DFT results

1. Bi3SbTe6, atomically thin sheet: PBEsol+D3 E_vac − E_CBM 4.57 eV
2. WMo2S3Se3 in Cm, sheet, 2 layers: LAK (remark: doubtful) E_vac − E_CBM 3.85 eV